Task: estimate the LAK on r²SCAN geometries result for an In atom (bonded to 5 O; to 6 O without the defect; 2.57 Å from the defect) at an O vacancy with one H 2.5 Å away (charge -1; as H on metal; the missing O was bonded to 4 In; the metals nearest to the vacant site are In at 1.6 Å, In at 1.9 Å, In at 2.4 Å, In at 2.6 Å and Zn at 3.6 Å) in amorphous oxide of In and Zn in the atomic ratio 2:1 (remark: such values missed their lab check, which had only other elements; a learned potential made the glass; it may ionize in a larger cell; metals trap two of the electrons, and in HSE06 such forms are almost never as stable as charge +1).
Answer: nuclear quadrupole interaction constant C_Q(¹¹⁵In) 281 MHz

Q: What does HSE06 on r²SCAN geometries give for an In atom (bonded to 5 O at 2.09 to 2.18 Å) in amorphous oxide of In and Zn in the atomic ratio 1:5 (quenched structure 5, no defects) (remark: such values missed their lab check, which had only other elements; a learned potential made the glass)?
A: The nuclear quadrupole interaction constant C_Q(¹¹⁵In) is 214 MHz.

Q: What does r2SCAN meta-GGA give for an In atom (with a share of the trapped electrons; neighbours O at 2.07, 2.09 and 2.20 Å; nearest metal In at 2.86 Å; 1.93 Å from the defect) at an O vacancy (charge 0; the missing O was bonded to 4 In; nearest metals In at 1.5 Å, In at 1.9 Å, In at 2.4 Å, In at 2.6 Å and In at 3.7 Å) in amorphous In-Ga-Zn oxide (In:Ga:Zn = 10:1:1) (remark: such values missed their lab check, which had only other elements; a learned potential made the glass; includes a lasting rearrangement of the glass)?
A: The nuclear quadrupole interaction constant C_Q(¹¹⁵In) is 237 MHz and the EFG asymmetry parameter η is 0.81.

Task: estimate the HSE06 on r²SCAN geometries result for an In atom (bonded to 5 O; to 6 O without the defect; 3.15 Å from the defect) at an O vacancy (charge +2; the missing O was bonded to 4 In; nearest metals In at 2.1 Å, In at 2.4 Å, In at 2.6 Å, In at 3.1 Å and In at 3.1 Å) in amorphous In-Zn oxide (In:Zn = 5:1) (remark: such values missed their lab check, which had only other elements; a learned potential made the glass).
Answer: nuclear quadrupole interaction constant C_Q(¹¹⁵In) 358 MHz

Task: estimate the HSE06 on r²SCAN geometries result for an In atom (bonded to 5 O at 2.05 to 2.21 Å) in amorphous oxide of In and Ga in the atomic ratio 3:1 (quenched structure 6, no defects) (remark: such values missed their lab check, which had only other elements; a learned potential made the glass).
Answer: nuclear quadrupole interaction constant C_Q(¹¹⁵In) 253 MHz

Q: What does HSE06 on r²SCAN geometries give for an In atom (neighbours O at 2.08, 2.10, 2.16 and 2.20 Å; H at 1.88 Å; nearest metal In at 3.23 Å; 1.88 Å from the defect) at an O vacancy holding one H (charge +1; as H on metal; the missing O was bonded to 3 In; nearest metals In at 2.1 Å, In at 2.2 Å, In at 2.3 Å, In at 3.1 Å and In at 3.2 Å) in non-crystalline In2O3 (remark: such values missed their lab check, which had only other elements; a learned potential made the glass)?
A: The nuclear quadrupole interaction constant C_Q(¹¹⁵In) is 277 MHz and the EFG asymmetry parameter η is 0.30.

Task: estimate the HSE06 on r²SCAN geometries result for an In atom (bonded to 6 O at 2.07 to 2.26 Å) in amorphous oxide of In and Ga in the atomic ratio 2:1 (quenched structure 7, no defects) (remark: such values missed their lab check, which had only other elements; a learned potential made the glass; the sign means little, as η is near 1).
Answer: nuclear quadrupole interaction constant C_Q(¹¹⁵In) 151 MHz

Task: estimate the r2SCAN meta-GGA result for an In atom (with a share of the trapped electrons; neighbours O at 2.08, 2.19, 2.25 and 2.64 Å; nearest metal Ga at 2.58 Å; 3.75 Å from the defect) at interstitial H (charge -1; as a hydroxyl; nearest metals Zn at 2.4 Å, Ga at 2.5 Å, Ga at 2.5 Å, Ga at 2.6 Å and Zn at 3.3 Å) in amorphous oxide with a metal composition of In:Ga:Zn = 2:1:3 (remark: such values missed their lab check, which had only other elements; a learned potential made the glass; metals trap two of the electrons, and in HSE06 such forms are almost never as stable as charge +1; includes a lasting rearrangement of the glass).
Answer: nuclear quadrupole interaction constant C_Q(¹¹⁵In) -471 MHz and EFG asymmetry parameter η 0.44

Task: estimate the r2SCAN meta-GGA result for an In atom (bonded to 6 O; 2.77 Å from the defect) at interstitial H (charge +1; as a hydroxyl; nearest metals Ga at 2.3 Å, Ga at 2.6 Å, In at 2.8 Å, Zn at 2.9 Å and In at 3.0 Å) in melt-quenched amorphous InGaZnO4 (quench rate 3 K/ps) (remark: such values missed their lab check, which had only other elements; a learned potential made the glass; includes a lasting rearrangement of the glass).
Answer: nuclear quadrupole interaction constant C_Q(¹¹⁵In) -195 MHz and EFG asymmetry parameter η 0.73

Q: What does HSE06 on r²SCAN geometries give for an In atom (bonded to 5 O; 2.54 Å from the defect) at interstitial H (charge -1; as a hydroxyl; nearest metals Ga at 2.5 Å, In at 2.5 Å, In at 2.7 Å, In at 2.7 Å and In at 2.8 Å) in amorphous In-Ga oxide (In:Ga = 1:1) (remark: such values missed their lab check, which had only other elements; a learned potential made the glass; it may ionize in a larger cell; metals trap two of the electrons, and in HSE06 such forms are almost never as stable as charge +1; includes a lasting rearrangement of the glass)?
A: The nuclear quadrupole interaction constant C_Q(¹¹⁵In) is 214 MHz.

Q: What does LAK on r²SCAN geometries give for an In atom (bonded to 5 O and 1 H; to 5 O without the defect; 2.44 Å from the defect) at an O vacancy with one H 2.7 Å away (charge -1; as H on metal; the missing O was bonded to 4 In; the metals nearest to the vacant site are In at 1.9 Å, In at 2.3 Å, In at 2.6 Å, In at 2.7 Å and In at 2.8 Å) in amorphous oxide with a metal composition of In:Ga:Zn = 3:1:1 (remark: such values missed their lab check, which had only other elements; a learned potential made the glass; it may ionize in a larger cell; metals trap two of the electrons, and in HSE06 such forms are almost never as stable as charge +1)?
A: The nuclear quadrupole interaction constant C_Q(¹¹⁵In) is -181 MHz.

Q: What does r2SCAN meta-GGA give for an In atom (bonded to 5 O; 3.64 Å from the defect) at an O vacancy holding one H (charge +1; as H on metal; the missing O was bonded to 3 In and 1 Zn; nearest metals In at 2.0 Å, In at 2.3 Å, Zn at 2.6 Å, In at 2.7 Å and In at 3.6 Å) in amorphous oxide of In and Zn in the atomic ratio 1:3 (remark: such values missed their lab check, which had only other elements; a learned potential made the glass)?
A: The nuclear quadrupole interaction constant C_Q(¹¹⁵In) is 311 MHz and the EFG asymmetry parameter η is 0.75.